{"compound": "La5CoAu2", "space_group": "Pbam", "system": "(100) surface, 9.0-Å-thick slab", "method": "vdW-DF-cx", "remark": "doubtful: it includes the strain energy of another functional's geometry", "γ_surf [J m⁻²]": 1.06}
{"compound": "RbLiZnO2", "space_group": "C2/m", "system": "(110) surface, 12.7-Å-thick slab", "method": "r2SCAN meta-GGA", "γ_surf [J m⁻²]": 0.93}
{"compound": "BaPo", "space_group": "Fm-3m", "system": "(110) surface, 5.0 Å film", "method": "r2SCAN meta-GGA", "γ_surf [J m⁻²]": 0.44}
{"compound": "YTi2Al4", "space_group": "I4/mmm", "system": "(100) surface, 10.3-Å-thick slab", "method": "HISS", "remark": "doubtful: it includes the strain energy of another functional's geometry", "γ_surf [J m⁻²]": 1.93}
{"compound": "Ta5W4Al", "space_group": "P4/mmm", "system": "(110) surface, 6.9-Å-thick slab", "method": "DFT (PBEsol)", "γ_surf [J m⁻²]": 2.96}
{"compound": "Sr2La4Sn3O2", "space_group": "I4/mmm", "system": "(101) surface, 9.7-Å-thick slab", "method": "DFT (PBEsol)", "γ_surf [J m⁻²]": 0.76}
{"compound": "MgTi4Rh5", "space_group": "P4/mmm", "system": "(110) surface, 4.4-Å-thick slab", "method": "HSE06 hybrid DFT", "remark": "doubtful: it includes the strain energy of another functional's geometry", "γ_surf [J m⁻²]": 1.72}
{"compound": "LaPdGeP", "space_group": "P4/nmm", "system": "(100) surface, 6.2-Å-thick slab", "method": "vdW-DF-cx", "remark": "doubtful: it includes the strain energy of another functional's geometry", "γ_surf [J m⁻²]": 1.44}
{"compound": "Y2ScIn2", "space_group": "P4/mbm", "system": "(100) surface, 15.6-Å-thick slab", "method": "PET-MAD-S 1.6 (machine-learned potential)", "γ_surf [J m⁻²]": 1.42}
{"compound": "V2AgO6", "space_group": "P-1", "system": "(100) surface, 10.4-Å-thick slab", "method": "PBEsol+SOC", "remark": "doubtful", "γ_surf [J m⁻²]": 0.40}
{"compound": "Ag2SnS2Te", "space_group": "Cmc21", "system": "(100) surface, 18.4-Å-thick slab", "method": "SevenNet-0 (machine-learned potential)", "γ_surf [J m⁻²]": 0.12}
{"compound": "Pd4Ag", "space_group": "Immm", "system": "(001) surface, 6.9-Å-thick slab", "method": "DFT (PBEsol)", "γ_surf [J m⁻²]": 1.99}